2H-stannic sulfide, 2D sheet, 4 layers
functional: revPBE+D3(BJ)
VBM depth below vacuum: 6.53 eV
experiment: SnS2 (P-3m1): ionisation energy 6.44 eV (single crystal, 300 K, slight surface contamination, possible band bending, XPS)

ordered CsBr0.5I0.5 [P4/mmm, no. 123], (110) slab, 15.5 Å film
functional: PBE+SOC
VBM depth below vacuum: 4.85 eV